Task: estimate the SCAN result for Cd3GaN (Pm-3m).
Answer: D(E) averaged from about 0.2 eV below to about 0.2 eV above E_F 0.550 states/eV per atom